Task: estimate the rev-vdW-DF2 result for CH$_3$CH$_2$O on Ru(0001) with 9.8 preadsorbed CO per nm² (1.02 nm² cell).
Answer: net Bader charge of the adsorbate -0.31 e, adsorption-induced work function shift Δφ -0.57 eV and highest unscaled harmonic adsorbate frequency ω$_{max}$ 3085 cm⁻¹

Q: What does rev-vdW-DF2 give for Rh(cod)Cp adsorbed on Rh(211) precovered with 11.2 H per nm² (1.78 nm² cell, cod: 1,5-cyclooctadiene)?
A: The net Bader charge of the adsorbate is 0.29 e, the adsorption-induced work function shift Δφ is -1.33 eV and the highest unscaled harmonic adsorbate frequency ω$_{max}$ is 3115 cm⁻¹.